Compound  Case  Method  Remark  E_vac − E_VBM [eV]
BiInSeTe2  nanosheet  HSE06 hybrid DFT  doubtful  5.45
Cd2PCl  nanosheet, ε_yy = +2.4%, other strain components zero, y in-plane and ⊥ shortest lattice vector  HSEsol  doubtful  5.06
MoS2  sheet, +1.2% biaxial strain in its plane  HSE06@PBE  -  6.02
Tl2ClI  sheet  rSCAN  doubtful  5.17
SnO  nanosheet  DFT (PBEsol)  -  5.51
Ga2SeS  nanosheet  r2SCAN meta-GGA  -  6.26
GeSe  nanosheet  HSE06 hybrid DFT  -  4.63
PtSSe  nanosheet  DFT (PBE)  doubtful  5.53